Computed values

DFT (r2SCAN) gives the (041) surface of Fe2CoPt5 in Pbam (remark: on (041), C nearest to Pt, O to Fe) a r2SCAN CO2(g) dissociative chemisorption barrier of 0.107 eV. DFT (r2SCAN) gives the (110) surface of La2MgSi2 in P4/mbm (remark: on (110), with the saddle 2.26 eV below the gas) a r2SCAN CO2(g) dissociative chemisorption barrier of 0.00 eV. DFT (r2SCAN) gives a (0 1 1)-oriented surface of Ba2MgCu2 in Immm (remark: on (011), with the saddle 2.07 eV below the gas) a r2SCAN CO2(g) dissociative chemisorption barrier of 0.00 eV.